{"formula": "orthorhombic SrMg2Rh(001) slab", "sg": "Cmcm, No. 63", "case": "12.0 Å thin film", "xc": "DFT (r2SCAN)", "average distance from each atom to its closest neighbor [Å]": 2.794, "film thickness (nucleus to nucleus) [Å]": 10.88, "shortest interatomic contact [Å]": 2.662}
{"formula": "YScSb2", "sg": "Pmmn", "case": "(010) surface, 12.0 Å film", "xc": "DFT (r2SCAN)", "average distance from each atom to its closest neighbor [Å]": 2.960, "film thickness (nucleus to nucleus) [Å]": 9.418, "shortest interatomic contact [Å]": 2.878}
{"formula": "rhombohedral Ba2Pt6GeAs(11-20) slab", "sg": "R-3m, No. 166", "case": "6.7 Å thin film", "xc": "DFT (r2SCAN)", "average distance from each atom to its closest neighbor [Å]": 2.592, "film thickness (nucleus to nucleus) [Å]": 5.600, "shortest interatomic contact [Å]": 2.445}
{"formula": "tetragonal Ru2IrSi3(101) slab", "sg": "P4/mmm, No. 123", "case": "5.6 Å thin film", "xc": "DFT (r2SCAN)", "average distance from each atom to its closest neighbor [Å]": 2.392, "film thickness (nucleus to nucleus) [Å]": 4.707, "shortest interatomic contact [Å]": 2.337}
{"formula": "tetragonal MgHg2Zn2Se5(100) slab", "sg": "I-4m2, No. 119", "case": "6.2 Å thin film", "xc": "hybrid DFT (HSE06)", "average distance from each atom to its closest neighbor [Å]": 2.509, "film thickness (nucleus to nucleus) [Å]": 4.719, "shortest interatomic contact [Å]": 2.429}
{"formula": "trigonal CdZn2STe2(11-20) slab", "sg": "P3m1, No. 156", "case": "4.2 Å thin film", "xc": "hybrid DFT (HSE06)", "average distance from each atom to its closest neighbor [Å]": 2.458, "film thickness (nucleus to nucleus) [Å]": 2.707, "shortest interatomic contact [Å]": 2.278}
{"formula": "orthorhombic BaLaSi2(100) slab", "sg": "Cmcm, No. 63", "case": "9.1 Å thin film", "xc": "DFT (r2SCAN)", "average distance from each atom to its closest neighbor [Å]": 2.804, "film thickness (nucleus to nucleus) [Å]": 7.575, "shortest interatomic contact [Å]": 2.342}
{"formula": "tetragonal Hf5Se4(110) slab", "sg": "I4/m, No. 87", "case": "14.6 Å thin film", "xc": "DFT (r2SCAN)", "average distance from each atom to its closest neighbor [Å]": 2.740, "film thickness (nucleus to nucleus) [Å]": 12.12, "shortest interatomic contact [Å]": 2.694}
{"formula": "orthorhombic LaPTe(010) slab", "sg": "Pnma, No. 62", "case": "6.0 Å thin film", "xc": "DFT (r2SCAN)", "average distance from each atom to its closest neighbor [Å]": 2.755, "film thickness (nucleus to nucleus) [Å]": 4.448, "shortest interatomic contact [Å]": 2.189}
{"formula": "monoclinic MgZn3S4(010) slab", "sg": "Cm, No. 8", "case": "7.7 Å thin film", "xc": "hybrid DFT (HSE06)", "average distance from each atom to its closest neighbor [Å]": 2.299, "film thickness (nucleus to nucleus) [Å]": 6.228, "shortest interatomic contact [Å]": 2.250}
{"formula": "tetragonal MgHg2Zn2Te5(100) slab", "sg": "I-4m2, No. 119", "case": "4.5 Å thin film", "xc": "hybrid DFT (HSE06)", "average distance from each atom to its closest neighbor [Å]": 2.657, "film thickness (nucleus to nucleus) [Å]": 3.162, "shortest interatomic contact [Å]": 2.573}
{"formula": "monoclinic GaBNP", "sg": "C2/m, No. 12", "case": "sheet, layer count 2", "xc": "r²SCAN+D3(BJ)", "average distance from each atom to its closest neighbor [Å]": 1.650, "thickness excluding van der Waals radii [Å]": 9.409, "mean layer spacing [Å]": 6.080}